First-principles data

layered hexagonal (held flat) Ga0.75Sc0.25N with In on 4.17% of the cation sites, stress-free, one quasi-random Ga34Sc12In2N48 cell by r2SCAN+rVV10 -> volume per cation 23.40 Å3, unit-cell c/a ratio 1.339
vacancy-compensated Er-doped Pca2₁ ZrO₂, Er on 12.5% of cation sites and vacancies on 3.12% of O sites, 0 GPa, Zr₂₈Er₄O₆₂ quasirandom supercell, single configuration by r2SCAN+rVV10 (remark: a more distorted form of the stress-free polar phase is lower) -> volume per cation 34.64 Å3, mean polar displacement of the anions from their fluorite sites 0.246 Å
antipolar orthorhombic (Pbca) Hf0.5Zr0.5O2 with La on 6.25% of the cation sites, Ga on 6.25% of the cation sites and compensating vacancies on 3.12% of the O sites, stress-free, one quasi-random Hf14Zr14La2Ga2O62 cell by r2SCAN+rVV10 -> volume per cation 33.72 Å3
wurtzite AlN with Mg on 25% of the cation sites and Zr on 25% of the cation sites, with the dopants filling adjacent basal planes in turn, stress-free, Al24Mg12Zr12N48 cell by r2SCAN+rVV10 -> volume per cation 24.36 Å3, unit-cell c/a ratio 1.604, mean wurtzite internal parameter u 0.3813
vacancy-compensated Lu-doped Pca2₁ ZrO₂, Lu on 12.5% of cation sites and vacancies on 3.12% of O sites, zero stress, one Zr₂₈Lu₄O₆₂ SQS supercell, best unconstrained minimum-energy path found for switching 32 f.u. by r2SCAN+rVV10 -> transition-state volume per cation 34.21 Å3, theoretical bandgap (at the transition state) 4.14 eV
antipolar Pbca phase of Hf₀.₅Zr₀.₅O₂ with Gd substituted on 12.5% of the cation sites and 3.12% of the O sites vacant for charge compensation, 0 GPa, Hf₁₄Zr₁₄Gd₄O₆₂ quasirandom supercell, single configuration by r2SCAN+rVV10 -> volume per cation 34.30 Å3
polar orthorhombic (Pca21) ZrO2 with Zn on 6.25% of the cation sites and compensating vacancies on 3.12% of the O sites, stress-free, one quasi-random Zr30Zn2O62 cell, uniform polarization reversal with the polar and spacer layers swapping roles by r2SCAN+rVV10 -> transition-state volume per cation 33.95 Å3, theoretical bandgap (at the transition state) 4.02 eV
layered Y-doped Pca2₁ ZrO₂, Y on 6.25% of cation sites filling adjacent cation planes ⊥ b in turn, with compensating vacancies on 1.56% of O sites, Zr₃₀Y₂O₆₃ cell at zero stress, coherent polarization reversal along the Pbcm pathway, O ions moving across the cation planes by r2SCAN+rVV10 -> transition-state volume per cation 33.41 Å3, theoretical bandgap (at the transition state) 3.50 eV
polar Pca2₁ phase of ZrO₂ with 6.25 cat.% Y and F on 3.12% of anion sites, σ = 0, one Zr₃₀Y₂O₆₂F₂ SQS supercell, coherent polarization reversal with polar/spacer layer exchange by r2SCAN+rVV10 -> transition-state volume per cation 34.46 Å3, theoretical bandgap (at the transition state) 4.58 eV
wurtzite AlN with 16.7% Mg and 8.33% Ta on the cation sublattice, (0001) film with εxx = εyy = -3% in the film plane, one Al₃₆Mg₈Ta₄N₄₈ SQS supercell, all dipoles reversed together via the layered hexagonal structure by r2SCAN+rVV10 -> transition-state volume per cation 19.11 Å3, c/a at the transition state 1.504, theoretical bandgap (at the transition state) 0.87 eV
rock-salt Al₀.₈₃Sc₀.₁₇N doped with 8.33 at.% Ga (cation basis), 0 GPa, Al₃₆Sc₈Ga₄N₄₈ quasirandom supercell, single configuration by r2SCAN+rVV10 -> volume per cation 17.75 Å3
Hf₀.₅Zr₀.₅O₂ with the monoclinic P21/c structure, Al acceptors on 6.25% of the cation sublattice, O-site vacancies (1.56%) providing charge compensation, epitaxial constraint: polar phase (001), biaxial strain +3%, orientation of lowest energy for this phase, 1 SQS, Hf₁₅Zr₁₅Al₂O₆₃ by r2SCAN+rVV10 -> volume per cation 34.97 Å3, in-plane film stress, averaged over the two in-plane directions (tensile > 0) 4.1 GPa
zinc-blende-type ZnO alloyed with Be at a cation fraction of 8.33%, 0 GPa, Zn₄₄Be₄O₄₈ quasirandom supercell, single configuration by r2SCAN+rVV10 -> volume per cation 22.37 Å3
wurtzite-structure AlN with 41.7% of its cation sites occupied by Gd, zero stress, one Al₂₈Gd₂₀N₄₈ SQS supercell, best unconstrained minimum-energy path found for switching 48 f.u. by r2SCAN+rVV10 (remark: 4f levels left out) -> transition-state volume per cation 27.24 Å3, c/a at the transition state 1.536, theoretical bandgap (at the transition state) 2.23 eV
wurtzite-structure GaN with 16.7% of its cation sites occupied by La, (0001) film with εxx = εyy = -2% in the film plane, one Ga₄₀La₈N₄₈ SQS supercell, all dipoles reversed together via the layered hexagonal structure by r2SCAN+rVV10 -> transition-state volume per cation 26.97 Å3, c/a at the transition state 1.820, theoretical bandgap (at the transition state) 1.23 eV
polar orthorhombic (Pca21) HfO₂ with Si on 6.25% of the cation sites, zero stress, single Hf₃₀Si₂O₆₄ SQS, homogeneous polarization switching via Pbcm, O ions crossing the cation planes by r2SCAN+rVV10 -> transition-state volume per cation 32.42 Å3, theoretical bandgap (at the transition state) 4.67 eV